DFT results

[HSE06] BaAg2SiSe4 (I-42m): clamped-ion dielectric permittivity ε(∞) = 6.26, refractive index = 2.50, birefringence δ = 0.214, sub-gap reflectivity R = 0.184, electronic contribution to the polarizability = 31.3 Å³ per formula unit
[r²SCAN] monoclinic In4P6N12S (#8) (remark: signs depend on the cell's orientation): piezoelectric coefficient d31 = -1.5 pC/N, piezoelectric coefficient d32 = -2.1 pC/N, piezoelectric coefficient d33 = 0.1 pC/N, piezoelectric coefficient d35 = 3.9 pC/N
[r2SCAN+rVV10] monoclinic Sr2SiTe2Se2 (#11), absolute temperature 300 K: κph = 0.60 W m⁻¹ K⁻¹, kL (no isotope scattering) = 0.61 W m⁻¹ K⁻¹, phonon thermal conductivity for a grain size of 100 nm = 0.53 W m⁻¹ K⁻¹, phonon thermal diffusivity = 0.46 mm²/s, constant-volume volumetric heat capacity ρc_v = 1.30 MJ/(m³ K), heat-capacity-weighted anharmonic phonon linewidth as a percentage of frequency = 5.6
[r2SCAN with spin–orbit coupling] triclinic CuP10 (#2), hole transport (remark: The undoped crystal's own electrons and holes change the coefficient by 10 μV/K or more up to 10¹⁸ per cm³ at 900 K, and the second set's often at heavier doping and lower temperature too. Those values hang on the gap, and on giving electrons and holes the same relaxation time. r2SCAN usually makes a gap too narrow. HSE06 gives these bands a gap of 1.67 eV): S (300 K, doping 1e+18 cm⁻³) = 622 uV/K, S (300 K, doping 1e+19 cm⁻³) = 423 uV/K, S (300 K, doping 1e+20 cm⁻³) = 225 uV/K, S (300 K, doping 1e+21 cm⁻³) = 31 uV/K